Calculated properties

According to PBEsol, a (110) thin film of NiAl (~8 Å thick, outermost Al replaced by Pt) has a calculated band gap of 0.00 eV. According to PBE, a (112̄0)-oriented PbSnTe₂ surface [R3̄m, no. 166] (slab thickness = 9.0 Å) has an E_vac − E_VBM of 4.71 eV. According to r2SCAN+D3(BJ), the P_{Te} defect (3-fold site) in In₃Te₄ [R3̄m, no. 166] (site fraction 1/16) has an a-axis lattice constant of 4.261 angstrom, a length of lattice vector c of 40.83 angstrom, an average nearest-neighbor distance at the 3-coordinate dopant site of 2.535 angstrom and a volume change per atom of -1.164 %. At the GLLB-SC level, diamond cubic Si [Fd-3m] shows a calculated Eg (direct) of 3.048 eV. In the lab, it shows a smallest direct gap of 3.5 eV (approximate value). According to PBEsol, the Si_{As} defect (site 1 of 5) in Ga₆PAs₅ [P3m1, no. 156] (doped with 20% silicon) has a calculated E_LUMO − E_HOMO of 0.000 eV. According to PBE, the (010) surface of WMo [Cmmm] (4.5 Å film) has a density of states within about 0.2 eV of the Fermi energy of 1.004 states/eV per atom. At the SevenNet-l3i5+D3(BJ) (machine-learned potential) level, the (11-20) surface of In3As2Sb [P3m1] (4.4 Å film) shows an E_surf of 0.49 J/m². At the PBEsol level, the V_{Ni}× defect in cubic NiO (32-site supercell, μ_O at the O-rich limit) (remark: doubtful) shows an energy of formation of -2.86 eV.